Relaxed structures from a DFT study of interstitial H near the interface of SiO2 on relaxed Si0.75Ge0.25(001)

They can include metastable forms and reference structures, such as a clean host or a free molecule. Learned potentials proposed many of the starting structures, and made any amorphous part.

A periodic cell (Ge24H5O72Si112, charge -1), relaxed in HSE06:
213
Lattice="10.9898 0 0 0 10.9898 0 0.0872 0.6446 30.3031" pbc="T T T"
H 2.707 8.34 0.043
O 10.591 5.273 0.15
O 10.901 0.363 0.32
O 5.282 9.113 0.433
O 3.504 10.939 0.407
Ge 6.594 1.209 0.559
Ge 1.707 7.318 0.572
Si 4.685 4.715 0.73
Si 0.943 1.526 0.832
Si 6.563 6.261 0.753
Si 9.855 10.19 0.815
Si 9.485 4.369 0.921
Si 5.76 8.228 1.738
Si 2.721 0.401 1.813
Si 2.869 5.702 1.908
Si 5.575 2.908 1.955
Si 0.096 8.5 1.955
Si 8.194 0.213 2.065
Si 10.822 2.969 2.19
Si 8.193 5.662 2.289
Si 4.127 1.61 3.277
Si 1.44 4.336 3.27
Si 4.201 7.11 3.25
Si 9.677 7.15 3.344
Si 6.933 9.663 3.273
Si 1.527 9.833 3.257
Si 9.514 1.565 3.492
Si 6.912 4.152 3.486
Ge 5.49 0.104 4.592
Ge 0.053 0.151 4.684
Si 2.784 2.973 4.667
Ge 0.044 5.685 4.674
Ge 5.493 5.653 4.7
Si 2.847 8.462 4.658
Si 8.326 8.464 4.733
Si 8.26 2.91 4.902
Ge 6.841 1.474 6.119
Ge 1.429 1.592 6.09
Si 4.096 4.308 6.108
Si 9.669 4.326 6.131
Ge 1.445 7.097 6.07
Ge 6.928 7.073 6.091
Si 4.15 9.792 6.085
Si 9.668 9.796 6.132
Si 5.453 2.906 7.437
Si 2.804 0.172 7.458
Si 8.296 0.164 7.487
Si 0.037 2.958 7.477
Si 2.784 5.697 7.475
Si 8.331 5.723 7.46
Si 0.052 8.445 7.483
Si 5.514 8.447 7.456
H 8.158 3.057 7.713
Si 7.154 4.048 8.599
Si 4.125 1.57 8.83
Si 9.628 1.602 8.806
Si 1.433 4.295 8.815
Si 4.175 7.052 8.821
Si 9.65 7.09 8.833
Si 1.454 9.785 8.829
Si 6.926 9.776 8.81
Ge 5.611 5.556 10.03
Si 2.808 2.964 10.191
Ge 11.001 5.642 10.187
Si 2.829 8.425 10.182
Si 8.27 8.438 10.188
Ge 0.042 11.172 10.166
Ge 5.547 11.177 10.188
Si 8.347 2.917 10.263
Si 4.179 4.332 11.535
Ge 6.875 7.025 11.538
Si 9.635 9.786 11.54
Ge 1.45 1.597 11.603
Ge 6.947 1.584 11.644
Si 9.656 4.28 11.639
Ge 1.442 7.029 11.576
Si 4.177 9.784 11.573
Si 5.533 3.024 12.943
Si 8.27 5.67 12.929
Si 10.972 8.4 12.874
Si 2.862 11.178 12.935
Si 0.063 2.971 13.012
Si 2.802 5.603 12.962
Si 5.511 8.41 12.953
Si 8.337 11.141 12.968
Si 1.38 9.782 14.122
Si 4.253 1.605 14.281
Si 9.661 1.595 14.314
Si 6.876 4.404 14.341
Si 9.652 6.992 14.267
Si 4.08 7.051 14.291
Si 6.973 9.727 14.271
Si 1.459 4.277 14.419
Si 2.641 8.42 15.547
Si 8.286 3.014 15.611
Si 8.343 8.376 15.638
Ge 0.085 11.144 15.612
Ge 5.685 11.174 15.63
Si 2.832 2.831 15.732
Ge 0.062 5.729 15.783
Ge 5.469 5.814 15.771
Ge 3.752 10.151 16.678
Si 2.019 0.827 16.82
Si 10.123 9.348 16.827
Si 7.111 1.58 16.988
Si 0.872 7.701 16.95
Ge 9.754 4.135 17.148
Si 4.204 4.237 17.06
Si 6.897 7.243 17.122
H 10.759 3.073 17.616
O 8.335 0.973 17.932
O 7.538 6.118 18.101
H 3.942 9.751 18.133
Si 5.465 2.63 18.241
O 3.279 5.058 18.189
O 6.319 8.382 18.174
O 9.735 9.781 18.381
O 1.846 0.689 18.488
O 1.092 7.585 18.606
O 4.34 1.504 18.656
Si 8.732 5.398 18.908
Si 8.836 10.934 19.062
O 0.87 5.102 19.312
Si 2.906 1.508 19.395
O 2.242 2.958 19.41
Si 2.365 4.531 19.413
O 9.749 6.556 19.446
Si 6.463 9.047 19.639
O 6.063 3.14 19.661
Si 0.359 6.597 19.651
O 7.491 10.282 19.683
O 9.714 0.698 20.215
O 8.063 4.713 20.228
O 5.013 9.578 20.164
Si 6.615 4.194 20.725
O 6.98 7.974 20.753
O 3.165 1.055 20.914
O 2.965 4.93 20.851
O 5.535 5.387 20.86
O 3.806 7.381 20.892
O 0.742 6.917 21.185
Si 4.112 5.886 21.414
Si 4.205 8.865 21.379
Si 10.288 11.32 21.685
O 2.889 9.662 21.841
O 0.885 0.503 21.93
O 9.986 9.753 21.891
O 6.776 3.427 22.129
Si 2.465 11.21 22.095
Si 6.738 8.032 22.355
O 5.275 8.7 22.605
Si 0.438 6.657 22.743
O 9.504 1.174 22.812
O 6.853 6.547 22.949
O 4.037 5.846 23.023
O 10.925 5.172 23.145
O 10.135 7.516 23.137
O 7.837 8.928 23.101
Si 9.441 8.945 23.162
O 3.005 0.617 23.564
Si 6.377 3.079 23.646
O 1.755 6.998 23.625
O 5.034 2.21 23.744
Si 9.099 1.855 24.216
Si 3.096 6.33 24.247
O 7.529 2.154 24.262
O 9.922 3.208 24.384
Si 7.04 5.874 24.406
O 6.228 4.474 24.462
Si 10.039 4.795 24.452
Si 3.953 1.395 24.62
O 8.599 5.517 24.552
O 9.835 9.566 24.561
O 2.768 5.047 25.15
O 3.889 7.404 25.157
O 3.051 2.47 25.406
O 9.409 0.94 25.498
O 6.477 6.934 25.502
O 4.646 11.43 25.74
O 10.818 5.202 25.798
Si 10.057 10.501 25.814
O 0.664 10.627 26.01
Si 3.154 3.875 26.177
Si 5.121 7.522 26.206
O 5.222 9.065 26.683
O 4.595 4.086 26.869
O 9.389 9.854 27.136
Si 4.487 10.468 27.051
O 2.904 10.247 27.294
O 2.149 3.869 27.41
Si 10.562 5.122 27.383
Si 1.427 10.844 27.416
O 4.864 6.613 27.515
O 1.349 1.415 27.75
O 9.068 5.636 27.736
O 10.705 3.592 27.94
Si 5.132 5.091 28.015
O 6.697 4.717 28.137
O 0.659 6.123 28.06
Si 1.167 2.925 28.248
O 0.617 10.014 28.538
O 5.051 11.086 28.453
Si 10.049 9.535 28.576
Si 7.94 5.429 28.871
O 10.089 7.981 28.945
Si 0.298 6.972 29.399
O 4.428 4.936 29.459
O 7.372 6.808 29.54
H 7.38 2.384 29.618
O 9.236 10.312 29.725
O 1.536 2.987 29.806
O 8.549 4.475 30.042
Si 5.06 11.215 30.101

A periodic cell (Ge48H9O144Si224, charge +1), relaxed in HSE06:
425
Lattice="10.9898 10.9898 0 -10.9898 10.9898 0 0.0872 0.6446 30.3031" pbc="T T T"
H -8.266 8.345 0.053
H 2.721 8.347 0.05
O -0.379 5.279 0.156
O -0.377 16.271 0.16
O -0.08 0.36 0.328
O -0.084 11.353 0.331
O -5.697 9.119 0.439
O 5.295 9.12 0.432
O -7.473 10.938 0.407
O 3.518 10.938 0.41
Ge 1.709 7.322 0.548
Ge -4.388 12.197 0.544
Ge 6.601 12.201 0.541
Ge 1.713 18.309 0.551
Si 4.679 4.715 0.718
Si -4.424 6.263 0.743
Si 4.681 15.704 0.719
Si -4.425 17.253 0.744
Si 0.953 1.527 0.823
Si -1.134 10.188 0.8
Si 9.857 10.188 0.798
Si 0.952 12.518 0.824
Si -1.496 4.374 0.903
Si -1.492 15.364 0.906
Si -5.226 8.231 1.736
Si 5.764 8.235 1.732
Si -8.26 11.389 1.803
Si 2.73 11.393 1.804
Si 2.857 5.702 1.891
Si 0.098 8.496 1.937
Si -5.408 13.897 1.938
Si 5.584 13.9 1.941
Si 2.863 16.692 1.897
Si 0.101 19.485 1.936
Si -2.795 11.202 2.057
Si 8.197 11.208 2.052
Si -0.17 2.969 2.175
Si -0.161 13.963 2.182
Si -2.79 5.663 2.275
Si -2.788 16.654 2.275
Si -6.795 7.112 3.234
Si 4.186 7.12 3.223
Si -9.457 9.826 3.237
Si 1.53 9.829 3.235
Si 1.425 4.337 3.257
Si -1.319 7.156 3.328
Si -4.048 9.666 3.275
Si 6.939 9.677 3.268
Si -6.859 12.609 3.264
Si 4.132 12.612 3.265
Si 1.441 15.323 3.268
Si -1.315 18.145 3.328
Si -1.471 1.564 3.478
Si -4.071 4.157 3.469
Si -1.469 12.553 3.473
Si -4.074 15.149 3.463
Si 2.769 2.97 4.645
Si -8.14 8.463 4.647
Si 2.845 8.467 4.645
Ge -5.497 11.107 4.594
Ge 5.498 11.118 4.595
Ge 0.062 0.148 4.661
Ge -5.494 5.658 4.674
Ge 0.038 5.699 4.665
Ge 5.488 5.663 4.659
Si -2.664 8.454 4.733
Si 8.334 8.473 4.719
Ge 0.06 11.14 4.66
Si 2.795 13.967 4.665
Ge 0.052 16.693 4.666
Si -2.722 2.913 4.885
Si -2.724 13.904 4.875
Ge 1.429 1.585 6.073
Si -1.316 4.321 6.121
Si 4.083 4.323 6.057
Ge -4.051 7.041 6.082
Ge 1.441 7.106 6.057
Ge 6.919 7.075 6.051
Si -6.833 9.791 6.075
Si -1.312 9.796 6.105
Si 4.151 9.803 6.065
Si 9.681 9.798 6.112
Ge -4.121 12.476 6.119
Ge 6.863 12.48 6.132
Ge 1.434 12.575 6.066
Si -1.309 15.303 6.107
Si 4.128 15.295 6.095
Ge 1.457 18.089 6.068
Si -5.459 8.439 7.437
Si 5.525 8.462 7.435
Si -8.181 11.16 7.449
Si -5.563 13.897 7.398
Si -2.651 16.712 7.429
Si 0.043 2.95 7.466
Si -2.684 5.666 7.483
Si 2.772 5.688 7.456
Si 0.038 8.442 7.478
Si -2.691 11.13 7.48
Si 8.313 11.146 7.481
Si 2.81 11.169 7.451
Si 5.496 13.923 7.466
Si 0.061 13.952 7.464
Si 2.798 16.672 7.461
Si 0.05 19.432 7.476
Si -4.291 15.489 8.571
Si -1.332 1.575 8.809
Si 1.426 4.298 8.807
Si -6.83 7.074 8.794
Si -1.345 7.068 8.822
Si 4.115 7.116 8.771
Si -9.541 9.79 8.821
Si -4.06 9.762 8.806
Si 1.448 9.79 8.81
Si 6.927 9.783 8.802
Si -1.281 12.515 8.774
Si -6.865 12.56 8.831
Si 4.14 12.562 8.821
Si 1.449 15.284 8.812
Si 6.93 15.259 8.804
Si -1.339 18.073 8.834
H -3.479 14.607 9.626
Si -2.676 2.933 10.182
Ge 0.016 5.646 10.184
Ge 5.453 5.735 10.181
Si -8.169 8.429 10.188
Si -2.711 8.43 10.183
Si 2.8 8.446 10.197
Ge -5.443 11.161 10.175
Ge 0.074 11.151 10.218
Ge 5.546 11.174 10.185
Si -8.2 13.944 10.182
Si 2.811 13.941 10.188
Ge 0.035 16.638 10.176
Ge 5.523 16.652 10.162
Si -2.712 19.441 10.177
Ge 0.052 22.163 10.193
Si -2.439 13.688 10.42
Si -1.354 20.777 11.548
Si -1.346 4.269 11.594
Ge 1.44 7.021 11.582
Ge -4.079 7.058 11.59
Si -6.814 9.783 11.575
Si -1.355 9.766 11.555
Si 4.181 9.786 11.57
Ge -9.542 12.59 11.621
Ge 1.47 12.59 11.627
Ge 6.954 12.577 11.613
Si -6.846 15.276 11.567
Si 4.156 15.287 11.573
Ge 1.445 18.02 11.588
Ge -4.067 18.061 11.585
Ge -4.058 12.502 11.685
Si -1.27 15.284 11.663
Si -2.704 5.646 12.938
Si -0.01 8.389 12.893
Si -8.125 11.175 12.941
Si -2.712 16.636 12.947
Si -0.016 19.39 12.884
Si 0.042 2.972 13.007
Si 2.793 5.604 12.984
Si -5.487 8.421 12.977
Si 5.503 8.424 12.976
Si -2.634 11.104 13.013
Si 2.877 11.169 12.952
Si 8.338 11.152 12.964
Si -5.435 14.009 12.963
Si 5.554 14 12.956
Si 2.796 16.594 12.986
Si 0.086 13.945 13.053
Si 1.389 9.777 14.134
Si 1.386 20.77 14.131
Si -1.329 6.974 14.278
Si 4.08 7.051 14.304
Si -4.015 9.706 14.307
Si 6.981 9.735 14.275
Si -6.732 12.583 14.288
Si -1.321 12.572 14.345
Si 4.267 12.585 14.293
Si 9.66 12.582 14.324
Si -1.328 17.974 14.274
Si 4.078 18.043 14.307
Si 1.446 4.267 14.423
Si -4.106 15.389 14.367
Si 6.883 15.39 14.355
Si 1.472 15.263 14.453
Si 2.643 8.42 15.565
Ge 0.1 11.13 15.631
Ge -5.303 11.168 15.646
Ge 5.692 11.166 15.645
Si -2.696 13.999 15.638
Si 8.291 14.003 15.629
Si -2.646 19.359 15.639
Si 2.64 19.413 15.563
Ge 0.09 22.13 15.617
Si -2.641 8.349 15.658
Si -8.15 13.818 15.732
Ge 0.061 5.715 15.805
Ge 5.468 5.817 15.787
Si 2.857 13.813 15.751
Ge 0.059 16.71 15.806
Ge 5.472 16.803 15.783
Ge 3.764 10.146 16.695
Ge -7.236 10.152 16.693
Si -0.865 9.336 16.841
Si -8.966 11.818 16.824
Si 2.035 11.812 16.835
Si -0.869 20.335 16.831
Si 0.872 7.691 16.963
Si -3.88 12.566 17.007
Si 7.114 12.567 17.002
Si 0.867 18.69 16.962
Si -4.093 7.231 17.145
Si 6.9 7.245 17.134
Si -6.787 15.225 17.071
Si 4.218 15.228 17.082
Ge -1.232 4.124 17.177
Ge -1.228 15.117 17.179
H -0.222 3.058 17.618
H -0.217 14.051 17.617
O -2.644 11.957 17.924
O 8.352 11.963 17.921
O -3.457 6.09 18.102
H 3.956 9.741 18.146
H -7.041 9.751 18.145
O -3.441 17.094 18.084
O 3.269 5.065 18.175
O -4.664 8.376 18.181
O 6.33 8.383 18.178
O 3.279 16.059 18.182
Si -5.529 13.614 18.261
Si 5.472 13.613 18.267
O -1.26 9.774 18.383
O -1.263 20.765 18.375
O -9.149 11.679 18.483
O 1.852 11.671 18.493
O 1.096 7.586 18.61
O 1.09 18.584 18.609
O -6.658 12.488 18.653
O 4.339 12.492 18.661
Si -2.259 5.397 18.929
Si -2.258 16.392 18.924
Si -2.155 10.932 19.071
Si 8.838 10.936 19.067
O 0.865 5.105 19.301
O 0.871 16.101 19.296
O 2.242 2.962 19.382
Si 2.36 4.536 19.41
O -1.241 6.564 19.435
Si -8.092 12.499 19.401
Si 2.904 12.503 19.406
O 2.241 13.953 19.372
Si 2.364 15.527 19.41
O -1.239 17.552 19.442
Si 6.464 9.052 19.649
Si 0.358 6.598 19.66
Si -4.529 9.046 19.651
O -3.509 10.289 19.674
O 7.483 10.296 19.672
O -4.927 14.128 19.669
O 6.086 14.117 19.674
Si 0.36 17.591 19.66
O -2.921 4.713 20.245
O -5.984 9.572 20.16
O 5.009 9.577 20.158
O -1.276 11.69 20.212
O 9.72 11.689 20.209
O -2.932 15.705 20.231
Si -4.38 15.187 20.738
Si 6.62 15.181 20.745
O 2.966 4.931 20.84
O -4.005 7.979 20.762
O 6.988 7.984 20.759
O 2.967 15.913 20.844
O 3.802 7.384 20.888
O -7.841 12.05 20.917
O 3.153 12.065 20.926
O -5.459 16.381 20.851
O 5.532 16.368 20.854
O 3.806 18.365 20.89
O 0.744 6.913 21.187
O 0.748 17.903 21.187
Si 4.109 5.891 21.413
Si -6.79 8.86 21.381
Si 4.201 8.868 21.378
Si 4.112 16.871 21.416
Si -0.711 11.318 21.689
Si 10.279 11.315 21.688
O -8.107 9.661 21.833
O 2.886 9.67 21.829
O -1.023 9.751 21.88
O -10.115 11.485 21.935
O 0.876 11.489 21.93
O -1.022 20.737 21.875
Si -8.535 11.206 22.1
Si 2.455 11.213 22.101
O -4.22 14.422 22.137
O 6.778 14.417 22.145
Si -4.255 8.032 22.367
Si 6.737 8.036 22.364
O -5.719 8.701 22.605
O 5.272 8.704 22.602
Si 0.435 6.655 22.748
Si 0.437 17.644 22.748
O -1.5 12.161 22.81
O 9.486 12.155 22.808
O -4.146 17.537 22.948
O 4.031 5.844 23.019
O -4.148 6.543 22.952
O 4.033 16.827 23.022
O -0.065 5.167 23.14
O -0.861 7.513 23.127
O -3.156 8.923 23.118
O 7.835 8.926 23.117
O -0.065 16.157 23.14
O -0.86 18.501 23.126
Si -1.551 8.943 23.16
Si -1.55 19.932 23.158
O 1.753 6.998 23.628
O -7.989 11.601 23.564
O 2.996 11.603 23.568
O 1.754 17.986 23.627
O -5.968 13.205 23.746
O 5.02 13.207 23.748
Si -4.621 14.07 23.656
Si 6.371 14.066 23.662
Si 3.094 6.329 24.247
Si -1.901 12.842 24.215
Si 9.087 12.838 24.214
Si 3.094 17.317 24.248
O -3.471 13.143 24.268
O 7.516 13.131 24.274
O -1.082 3.203 24.371
Si -0.956 4.788 24.442
Si -3.95 5.872 24.409
O -1.074 14.192 24.38
Si -0.955 15.779 24.443
Si -3.951 16.864 24.405
O -2.39 5.52 24.549
O -4.767 15.466 24.468
O 6.228 15.462 24.475
O -2.392 16.505 24.546
O -1.127 20.558 24.547
O -1.131 9.567 24.55
Si -7.043 12.383 24.619
Si 3.944 12.384 24.622
O 2.769 5.043 25.148
O 3.89 7.4 25.155
O 2.766 16.033 25.151
O 3.891 18.39 25.154
O -7.949 13.45 25.413
O 3.038 13.45 25.416
O -4.509 6.931 25.508
O -1.588 11.926 25.497
O 9.411 11.926 25.496
O -4.509 17.923 25.505
O -6.346 11.427 25.737
O 4.641 11.426 25.737
O -0.172 5.186 25.791
Si -0.929 10.502 25.806
O -0.174 16.185 25.791
Si -0.924 21.49 25.804
O 0.665 10.637 26.015
O 0.671 21.622 26.014
Si 3.15 3.87 26.172
Si -5.868 7.52 26.204
Si 5.123 7.521 26.203
Si 3.149 14.86 26.175
O -5.768 9.061 26.686
O 5.22 9.061 26.687
O -6.399 15.066 26.871
O 4.59 15.066 26.872
Si -6.501 10.465 27.043
Si 4.486 10.464 27.043
O -1.599 9.845 27.126
O -1.594 20.833 27.123
O 2.906 10.249 27.308
O -8.08 10.25 27.31
O 2.145 3.871 27.409
Si -0.43 5.117 27.372
Si -9.56 10.844 27.42
Si 1.427 10.844 27.42
O 2.144 14.862 27.411
Si -0.43 16.109 27.372
O 4.866 6.61 27.515
O 4.861 17.601 27.516
O -1.922 5.64 27.73
O -1.922 16.629 27.733
O -9.644 12.402 27.771
O 1.348 12.402 27.774
O -0.289 14.585 27.947
O -0.288 3.596 27.952
O 0.654 6.125 28.049
Si -5.861 16.077 28.006
Si 5.126 16.079 28.006
O -4.298 15.701 28.148
O 6.691 15.705 28.143
O 0.655 17.113 28.053
Si 1.166 2.928 28.245
Si 1.164 13.918 28.246
O -5.928 11.084 28.448
O 5.057 11.086 28.447
O 0.615 10.008 28.541
O 0.618 20.996 28.54
Si -0.943 9.533 28.564
Si -0.94 20.522 28.563
Si -3.053 5.434 28.857
Si -3.051 16.421 28.86
O -0.91 7.982 28.956
O -0.907 18.971 28.957
Si 0.294 6.973 29.382
Si 0.297 17.962 29.384
O -3.618 6.812 29.537
O -6.566 15.927 29.457
O 4.424 15.926 29.458
O -3.618 17.799 29.54
H -3.582 13.385 29.623
H 7.403 13.389 29.617
O -1.754 10.316 29.717
O 9.237 10.314 29.715
O 1.54 2.996 29.809
O 1.534 13.99 29.81
O -2.439 4.485 30.037
O -2.434 15.474 30.04
Si -5.922 11.213 30.085
Si 5.068 11.216 30.084
